First-principles data

crystal  symmetry  case  functional  DOS within ~0.2 eV of E_F [states/eV per atom]
HfZrPtTe6  Cm  -  DFT (LDA)  0.184
Al2AuZn3  R-3m  on the lattice of Mg2AuZn3  OFR2  0.381